Within DFT-PBEsol, substitutional nickel on the gold site in purple gold (AuAl₂) (1-in-8 replacement) is found to have an electronic DOS in a window of about ±0.4 eV centered on the Fermi energy of 0.311 states/eV per atom.
hexagonal Rh₃In [P6₃/mmc] was studied in rSCAN, where its electronic DOS in a window of about ±0.4 eV centered on the Fermi energy equals 0.921 states/eV per atom.